Simulation summary

Task: estimate the DFT-LDA result for C3Mo2Nb (space group No. 190) (remark: doubtful: it includes the strain energy of another functional's geometry).
Answer: alloy formation enthalpy from the P-6m2 parent compounds MoC and NbC 10.75 meV atom⁻¹